Computed values

trigonal Al3Cu2 (#164), uniaxial [11-20] strain of +2% by PET-MAD-S 1.6 (machine-learned potential) -> energy relative to the unstrained cell 2.497 meV/atom, uniaxial stress, positive in tension 2.814 GPa
trigonal Ba3HfO9Zr2 (#164) by DFT-PBEsol -> bulk modulus 165 GPa
trigonal strontium nitride (#164) by revTPSS -> volume 25.1 Å³ per atom
orthorhombic HRhS2 (#31), -1% biaxial strain parallel to (010) by DD-RSH-CAM (remark: doubtful: the k-points may have missed a band edge, or a crossing of bands) -> theoretical band gap 1.59 eV
orthorhombic Ag2S4SiZn (#31) by LDA+U -> hole mass (harmonic mean over directions) 0.983 m_e
cubic InMgRbSr (#216) by DFT-r2SCAN -> density of states within about 0.2 eV of the Fermi level 0.922 states/eV per atom, mean Fermi velocity 4.376 10⁵ m/s, Drude plasma energy (mean over directions) 3.743 eV, resistivity times mean free path, ρλ (mean over directions) 17.84 10⁻¹⁶ Ω m²
trigonal Hf2N3Sc (#164) by AM05 -> volume 11.3 Å³ per atom
orthorhombic Ge2O6Sn (#46) by MACE-MPA-0 (machine-learned potential) -> formation energy -1.66 eV per atom